Computed values

r²SCAN with semicore states predicts that an O atom (bonded to 1 Ga and 2 Zn at 1.82 to 1.94 Å) in amorphous ternary oxide containing gallium and zinc in a mole ratio of 1 to 2 (defect-free, quenched sample 1) (remark: such values missed their lab check; a learned potential made the glass; the sign means little, as η is near 1) has a ¹⁷O quadrupole coupling constant (C_Q) of -4.92 MHz.

HSE06 on r²SCAN geometries gives an O atom (bonded to 2 Ga and 2 Zn; to 2 Ga and 1 Zn without the defect; 3.03 Å from the defect) at interstitial H (charge -1; as H on metal; nearest metals Zn at 1.6 Å, Zn at 1.9 Å, Zn at 2.6 Å, Zn at 2.8 Å and Zn at 2.9 Å) in amorphous phase of In-Ga-Zn-O with 1:1:4 cation stoichiometry (remark: such values missed their lab check; a learned potential made the glass; usually not the lowest form at this charge; includes a lasting rearrangement of the glass) a ¹⁷O quadrupole coupling constant (C_Q) of 5.72 MHz.

LAK on r²SCAN geometries predicts that an O atom (bonded to 3 In and 1 Zn at 2.07 to 2.20 Å) in amorphous phase of In-Ga-Zn-O with 2:1:2 cation stoichiometry (defect-free, quenched sample 3) (remark: such values missed their lab check; a learned potential made the glass) has a ¹⁷O quadrupole coupling constant (C_Q) of -1.98 MHz.

HSE06 on r²SCAN geometries predicts that an O atom (bonded to 2 In and 2 Zn at 1.95 to 2.40 Å) in amorphous phase of In-Ga-Zn-O with 5:1:3 cation stoichiometry (defect-free, quenched sample 4) (remark: such values missed their lab check; a learned potential made the glass) has a ¹⁷O quadrupole coupling constant (C_Q) of 2.63 MHz.